DFT results

Crystal  Space group  System  Theory  Remark  E_surf [J/m²]
CsLiPbSe2  C2/m  (100) surface, 7.6 Å film  DFT (LDA)  doubtful: it includes the strain energy of another functional's geometry  0.12
InMg5Rh4 (110)  P4/mmm, No. 123  thickness t = 6.6 Å  PET-OMat-S (machine-learned potential)  -  1.27
FeIrRhSc (110)  F-43m, No. 216  thickness t = 8.7 Å  BLYP  doubtful: it includes the strain energy of another functional's geometry  1.27
CeSbTe  P4/nmm  (101) surface, 7.8 Å film  PBEsol+SOC  -  0.78
monoclinic germanium oxide (001)  -  thickness t = 4.4 Å  DFT (r2SCAN)  -  1.61
Ag2ScZn (001)  Cmcm, No. 63  thickness t = 6.9 Å  PET-OMat-S (machine-learned potential)  -  0.99
Y2TeSe  P4mm  (110) surface, 11.6 Å film  DFT-PBEsol  -  0.47
SrLa2  I4/mmm  (110) surface, 5.3 Å film  DFT-PBEsol  -  0.68
NbNiTa (010)  Fddd, No. 70  thickness t = 8.4 Å  DFT-PBEsol  -  2.79
ordered In0.2Ga0.2Al0.6P (100)  Imm2, No. 44  thickness t = 7.8 Å  optB88-vdW  doubtful: it includes the strain energy of another functional's geometry  0.99
Hf3Si (100)  I-4, No. 82  thickness t = 10.8 Å  hybrid DFT (HSE06)  doubtful: it includes the strain energy of another functional's geometry  2.06
ordered Ge2.5Si1.5C (010)  Imm2, No. 44  thickness t = 7.3 Å  PET-OMAD-S (machine-learned potential)  -  0.99
CaNb2O6  C2/m  (010) surface, 7.6 Å film  SG4  doubtful: it includes the strain energy of another functional's geometry  0.80
HfPdAu2  Pmmn  (001) surface, 20.0 Å film  DFT (r2SCAN)  -  1.44
Hf3Mg5 (110)  P4/mmm, No. 123  thickness t = 8.8 Å  HSEsol  doubtful: it includes the strain energy of another functional's geometry  1.29
D022 Ni3W (100)  -  thickness t = 3.5 Å  MEAM (force field)  -  2.10